| compound | case | theory | remark | C_Q(¹⁷O) [MHz] | EFG asymmetry parameter η |
|---|---|---|---|---|---|
| InGaZnO₄ (amorphous, quench rate = 3 K/ps) | O atom (bonded to 1 In, 1 Ga and 1 Zn; 3.76 Å from the defect) at interstitial H (charge -1; as a hydroxyl; nearest metals Zn at 2.3 Å, Zn at 2.5 Å, In at 2.6 Å, In at 2.6 Å and Ga at 3.0 Å) | DFT (r2SCAN) | such values missed their lab check; a learned potential made the glass; it may ionize in a larger cell; metals trap two of the electrons, and in HSE06 such forms are almost never as stable as charge +1 | 4.63 | 0.85 |